the gas-phase ion-pair formation e⁻ + ZrCpH2 → ZrCpH⁺ + H⁻ + e⁻; PBE0-D3(BJ)//ωB97X-D3(BJ) (remark: not checked against measurements); thermochemical reaction threshold ΔE(0 K): 8.21 eV
lanthanum-substituted tetragonal ZrO2 (P42/nmc) with a cation doping level of 6.25%, a compensating vacancy concentration of 1.56% of O sites and sequential dopant filling of adjacent cation layers parallel to (010) of the ferroelectric phase, no external stress, supercell composition Zr30La2O63; r2SCAN+rVV10 (remark: not checked against measurements; the tetragonal cell is distorted, and is tetragonal only on average); B_VRH: 177 GPa; isotropic aggregate shear modulus, (GV + GR)/2: 69 GPa
reaction Al(CH3CH(CH2)CH3)(iPr-amd)* → Al(CH3CH(CH2)CH3)* + iPr-amd* on Al-terminated θ-CuAl2(001), iPr-amd: N,N'-diisopropylacetamidinate; harmonic transition-state theory on RPBE//rev-vdW-DF2 (remark: the saddle has no imaginary mode on a rigid slab; DFT didn't follow the whole path); log10(k1/s⁻¹), forward step, T = 200 °C: 3.7; log10(k1/s⁻¹), forward step, T = 300 °C: 5.4; log10(k1/s⁻¹), forward step, T = 400 °C: 6.6; log10 of the reverse rate coefficient in s⁻¹ per surface site at 300 °C, for unit coverages of the reacting species: -1.7
gas-phase reaction Bi(NEtMe)3 + NH3 → Bi(NH2)(NEtMe)2 + HNEtMe; r2SCAN-D4//PBE0-D3(BJ) (remark: not checked against measurements); ΔH_298K for the reaction: 3.5 kJ/mol
pristine amorphous InGaZnO4, etch step *ZnCl + HCl(g) → *ZnCl-Cl + H (on 1 O) (HCl splitting its H-Cl bond; once the site has reacted with 1 HCl), at a site with one Zn that starts bonded to O at 1.96, O at 1.97, O at 2.05 and Cl at 2.30 Å, 1.16 nm² cell; r2SCAN+rVV10 (remark: one patch of a glass that a learned potential made; the reference surface relaxed to a lower form); position of the slab's highest filled level prior to reaction, with the vacuum level set to zero: -6.99 eV; E_LUMO − E_vac of the slab before reaction: -5.25 eV; out-of-plane dipole change per cell at the transition state (relative to the surface before reaction, positive outwards): -0.21 e Å
amorphous indium gallium oxide with an atomic In:Ga ratio of 1:1, O atom (bonded to 1 In and 3 Ga; to 3 Ga without the defect; 3.34 Å from the defect) at an O vacancy holding one H (charge -1; as H on metal; the missing O was bonded to 1 In and 2 Ga; nearest metals In at 1.5 Å, Ga at 1.7 Å, Ga at 2.7 Å, Ga at 3.5 Å and In at 3.7 Å); HSE06 on r2SCAN geometries (remark: such values missed their lab check; a learned potential made the glass; metals trap two of the electrons, and in HSE06 such forms are almost never as stable as charge +1); ¹⁷O NMR quadrupolar coupling parameter C_Q: 2.09 MHz
gas-phase reaction Al(acnac)3 → Al(acnac)2 + acnac, acnac: 4-methylamino-3-penten-2-onato; r2SCAN-D4//PBE0-D3(BJ) (remark: not checked against measurements; the program warned about an electronic state); bond dissociation enthalpy at 298 K: 361.3 kJ/mol
gaseous LaCp2(NEtMe); PBE0-D3(BJ); magnitude of the dipole moment: 1.78 D; energy of the highest-lying occupied molecular orbital: -5.62 eV; theoretical HOMO–LUMO gap: 4.42 eV; ZPE: 723.1 kJ/mol; standard molar entropy at 298 K: 555 J/(mol K); strongest infrared absorption peak, harmonic wavenumber: 780 cm⁻¹
Y3Cu4Si4 (yttrium copper silicide) (space group #71), crystal structure from r²SCAN, cell edges a, b, c in order of increasing length; DFT (PBEsol); Fermi velocity averaged over the Fermi surface: 5.66 ×10⁵ m/s
R3m InGaZnO4 with Be substituted for 6.25% of the Zn atoms (7.7×10²⁰ cm⁻³), Ga and Zn on separate crystal planes, periodically arranged neutral dopants, cell fixed to the undoped r2SCAN one, spin-orbit interaction omitted; TASK on r2SCAN geometries (remark: not checked against measurements); number of delocalized host-band carriers per dopant atom: 0.00
zinc-blende InP (space group F-43m), Mn on In's site, charge -1, 5 unpaired electrons, no free-carrier scattering, 1e20 defects/cm³; r2SCAN + T-matrix and Boltzmann transport (remark: this method missed its lab check on dopants that give free carriers; the defect's scattering is probably a little low; leaves out scattering by the defect's spin or reorientation; the change in the bonds probably reaches beyond the atoms calculated); LTC at 300 K with a 20 nm boundary MFP: 4.11 W/mK; LTC at 300 K with a 100 nm boundary MFP: 9.83 W/mK; LTC at 300 K with a 1000 nm boundary MFP: 21.9 W/mK
amorphous indium gallium oxide with an atomic In:Ga ratio of 1:5, Ga atom (bonded to 4 O; 3.62 Å from the defect) at an O vacancy holding one H (charge -1; as H on metal; the missing O was bonded to 1 In and 2 Ga; nearest metals Ga at 1.9 Å, In at 2.0 Å, Ga at 2.4 Å, Ga at 3.4 Å and Ga at 3.6 Å); HSE06 on r2SCAN geometries (remark: such values missed their lab check; a learned potential made the glass; metals trap two of the electrons, and in HSE06 such forms are almost never as stable as charge +1; the sign means little, as η is near 1); C_Q (e²qQ/h) of ⁷¹Ga: 19.7 MHz
bare copper(111), reaction [C2F3O2]* + Hf(NMe2)4 → NMe2* + [C2F3O2]Hf(NMe2)3* (Hf(NMe2)4 = tetrakis(dimethylamido)hafnium) at a full inhibitor layer of CF3COOH (bound by CF3COOH → C2O2F3* + ½ H2; 6.1 per nm²), 1.48 nm² supercell, gas pressure 10 Pa; transition-state theory on rev-vdW-DF2//r2SCAN+rVV10 (remark: not checked against measurements; a lower path may exist; from a constrained structure, not a true saddle; the adsorbed precursor is ionized, so this holds only at about one per cell; the final products' energy is unknown; with estimated vibrations); log10(r_net / s⁻¹) per site at 150 °C, competing reactions neglected: -59.9; log10(r_net / s⁻¹) per site at 250 °C, competing reactions neglected: -49.5; log10(r_net / s⁻¹) per site at 350 °C, competing reactions neglected: -42.4
gas-phase dissociation Nb(NtBu)(OH)3 → Nb(OH)3 + NtBu; r2SCAN-D4//ωB97X-D3(BJ) (remark: not checked against measurements; a ground state's spin is unsure); dissociation energy at 0 K: 5.86 eV
TiN (space group Fm-3m), in shear on (110) along [1-10], other stresses relaxed; r2SCAN meta-GGA; minimum acoustic wave modulus ρv_min² (10.5% shear strain): 127.2 GPa
amorphous Ga2O3, O atom (of a hydroxyl; neighbours Ga at 1.89 Å (which has 4 O), Ga at 1.99 Å (5 O); H at 0.985 Å; 0.98 Å from the defect) at interstitial H (charge +1; as a hydroxyl; nearest metals Ga at 2.4 Å, Ga at 2.5 Å, Ga at 2.8 Å, Ga at 3.3 Å and Ga at 3.3 Å); r2SCAN ΔSCF (remark: a learned potential made the glass; includes a lasting rearrangement of the glass; without the cell's charged background, about 0.2 eV higher per unit of positive charge); oxygen 1s core-level binding energy minus its mean value in the film without defects: 1.22 eV